First-principles data

At the r²SCAN+U level, Ag2 Mn1 O4 Zn1 [P2/c] shows a calculated least direct gap of 1.36 eV.
According to r²SCAN+rVV10, the (301) facet of antimony telluride [Pnma] has a surface energy of 0.25 J/m2.